Calculated properties

| Crystal | Space group | Theory | Spectral position of the reflectivity minimum [nm] | Reflectance at the local minimum of the reflection spectrum [%] |
|---|---|---|---|---|
| hexagonal AlGa2Hf6 | P-62m | DFT (r2SCAN) | 620 | 51 |
| orthorhombic Rh2NiLa2 | Cmce | DFT (r2SCAN) | 400 | 51 |
| cubic Zn4Pd4Ba3 | I-43m | DFT (r2SCAN) | 480 | 43 |
| Zr2GeSiTe2 | P-4m2 | r²SCAN+rVV10 | 740 | 35 |